Computed values

[DFT-PBEsol] Li3NbS4 [P-43m], +0.75% biaxial strain in the (001) plane (remark: doubtful): electron band mass = 1.84 m0
[PBE+D3] Ag3SbO3 [R3c] (remark: doubtful): electron band mass = 1.30 m0